DFT results

1. Ge on Si's site near the interface of amorphous SiO2 on amorphous InGaZnO4 (model 2), 2.5 Å into the amorphous SiO2 from interface 1: hybrid DFT (HSE06) (remark: one site in one model; shallow levels aren't counted) stable charge state across the a-InGaZnO4 band gap 0.00 e
2. F-decorated O vacancy near the interface of amorphous Al2O3 on amorphous InGaZnO4, 6.4 angstroms inside the InGaZnO4 (amorphous) from interface 1: hybrid DFT (HSE06) (remark: one site in one model; shallow levels aren't counted) stable charge state across the a-InGaZnO4 band gap 1 e
3. O vacancy near the amorphous HfO2/amorphous InGaZnO4 interface, a-InGaZnO4 side, 2.7 Å from interface 1, local coordination 1 Ga + 1 In + 1 Zn: hybrid DFT (HSE06) (remark: one site in one model; shallow levels aren't counted; a lower structure may be missing) stable charge state across the a-InGaZnO4 band gap 2 e